Computed values

crystal & system & theory & remark & result \\
\hline
dried a-SiO$_2$ substrate with strained Si exposed at the surface and free OH at 1.4 groups/nm² & reaction SiH4 → SiH3* + H*, in-plane cell area 1.45 nm² & optB88-vdW//r²SCAN+rVV10 & r2SCAN+rVV10 missed its lab check on barriers; one patch of a glass that a learned potential made; the slab has a lower form & ΔE‡ (from the adsorbed state) 0.44 eV; transition-state energy relative to the separated reactants 0.02 eV \\
Si(111), with one H on each top Si atom & etch step (*Si)3Si• + BCl3(g) → (*Si)3SiCl + BCl2(g) (the dangling bond taking Cl from BCl3), 1.15 nm² cell & HSE06-D3(BJ)//r²SCAN+rVV10 & this method missed its lab check on barriers; a state is metallic, and so sensitive to the k-mesh; its electronic state is in doubt; semilocal DFT tends to lower or remove radicals' barriers & intrinsic activation barrier (referenced to the adsorbed reactants) 1.02 eV; overall energy barrier (largest increase from any state to a subsequent one, including desorption) 1.19 eV \\
clean Si(001)-(2×1) with a top layer of Ge & reaction BH3(g) → BH2* + H* (dissociative adsorption) at the two atoms of one dimer (bare Ge and bare Ge), in-plane supercell area 2.36 nm² & rev-vdW-DF2//r²SCAN+rVV10 & r2SCAN+rVV10 missed its lab check on barriers & transition-state energy relative to the adsorbed state 0.16 eV; transition-state energy relative to the separated reactants -1.11 eV; E$_a$,rev 0.16 eV \\
amorphous Si$_3$N$_4$ surface with 4.3 NH$_2$ nm⁻² and 4.3 NH nm⁻² & reaction Ru(chd)(CO)3 → Ru(chd)(CO)2* + CO (Ru(chd)(CO)3 = tricarbonyl(1,3-cyclohexadiene)ruthenium), in-plane cell area 1.16 nm² & optB88-vdW//r²SCAN+rVV10 & r2SCAN+rVV10 missed its lab check on barriers; its edge-sharing tetrahedra may be unusually reactive; one patch of a glass that a learned potential made; the slab has a lower form & ΔE‡ (from the adsorbed state) 1.55 eV; transition-state energy relative to the separated reactants 0.63 eV \\